Computed values

At the r2SCAN meta-GGA level, WC-type BRu shows a V/N of 10 Å^3/atom.
At the r2SCAN meta-GGA level, rhombohedral AlB₂Li (R3̄m) shows a V/N of 11 Å^3/atom.
According to r2SCAN meta-GGA, trigonal BaO₆PbTe (P312) has a V/N of 17 Å^3/atom.
At the HSE06 hybrid DFT level, tetragonal LiN₂V (I4̄2d) shows a V/N of 11 Å^3/atom.
According to r2SCAN meta-GGA, tetragonal As₂H₄O₉Ti (I4) has a V/N of 11 Å^3/atom.
At the r2SCAN meta-GGA level, tetragonal O₄S₂Zn₂ (I4̄2d) shows a V/N of 15 Å^3/atom.
According to r2SCAN+rVV10, orthorhombic Bi₂Ra₂Tl (Immm) has a V/N of 41 Å^3/atom.
At the r2SCAN meta-GGA level, orthorhombic B₃F₁₂Li₂Na (Cmcm) shows a V/N of 11 Å^3/atom.